Calculated properties

hydrolytic Si–O cleavage facilitated by aqueous ethylenediamine in a Si(OSiH<sub>3</sub>)(OH)<sub>2</sub>-OSiH<sub>3</sub> cluster representing SiO<sub>2</sub>, 3 further explicit waters, etchant at 1 mol/L, associative path
functional: ωB97M-V/SMD//B3LYP-D4
remark: this method missed its lab check
Gibbs energy barrier at 25 °C (largest rise from the reactants or any minimum reached first): 52.9 kJ/mol
log10 of the Eyring rate per bond in s⁻¹ (25 °C, 1 mol/L of etchant): 3.5
log10 of the second-order Eyring rate constant per bond in L mol⁻¹ s⁻¹ (25 °C, dilute limit): 3.7

Ge in place of one Cu atom 1.0 Å below the Al-terminated θ-CuAl2(001) surface, Ge relaxes off the site
functional: rev-vdW-DF2
height of Ge above the clean surface's top atoms: 1.06 Å
displacement of Ge from the lattice site: 2.04 Å
distance from Ge to the nearest Al: 2.59 Å
Bader charge of Ge: -1.40 e
largest displacement of a host atom: 0.19 Å

the gas-phase dissociation SnH3(SiMe3) → SnH2(SiMe3) + H
functional: ωB97M-V//ωB97X-D3(BJ)
remark: not checked against measurements
bond dissociation energy at 0 K: 3.12 eV

orthorhombic (oIII, Pca2_1) HfO<sub>2</sub> with 3.12% of its oxygen sites left vacant without charge compensation, (001) film at -2% biaxial strain, Hf32O62 cell, single domain, axis 1 the long one and 3 along the polarization as counted from fluorite
functional: r²SCAN+rVV10
clamped-ion piezoelectric constant e33: 0.67 C/m²
internal-strain part of the piezoelectric constant e33: -1.79 C/m²
clamped-ion elastic constant C33: 457 GPa